DFT results

Within HSE06, the V-Mo compound V11Mo [Immm] (remark: doubtful: it includes the strain energy of another functional's geometry) is found to have a formation energy of -0.03 eV per atom.
double perovskite YBa2SbO6 ([110], [001] shear strain component = +2.25%) was studied in PBEsol, where its electron effective mass equals 0.41 electron masses.
the cesium sodium manganese hydride Cs2NaMnH6 [P-3m1] (-1.5% isotropic strain within the (0001) plane) was studied in HSE06, where its largest spin moment on one atom equals 2.142 μB.
Hf2GeSiO8 [I-4] (+1.5% biaxial strain in the (001) plane) was studied in r2SCAN (remark: doubtful), where its hole mass (harmonic mean over directions) equals 1.576 m_e and its energy relative to the unstrained cell equals 6.596 meV/atom.